* tetragonal NaGaGeSe4 in I-4: DFT-r2SCAN static dielectric constant 8.3
* rhombohedral Sr2SCl2 in R-3m: rev-vdW-DF2 volume 29.7 Å³/atom
* orthorhombic Ti4N3 in Cmmm, uniaxial strain ε = -2.25% along [010]: DFT-r2SCAN lattice constant a 6.025 Å, lattice constant b 8.216 Å, lattice constant c 3.010 Å, density 5.203 g/cm³, mean distance to the nearest neighbour 2.051 Å, shortest distance from Ti to its first shell of neighbours 2.044 Å
* MnGa2In6 in P-62m: MACE-MPA-0 (machine-learned potential) (remark: doubtful: it relaxed to a cell whose proportions differ from the given one's by over 8%) shear modulus (Hill average) 4.07 GPa, Young's modulus (Hill average) 11.79 GPa, elastic constant C11 40.94 GPa, elastic constant C12 34.20 GPa, elastic constant C13 35.75 GPa, elastic constant C33 38.55 GPa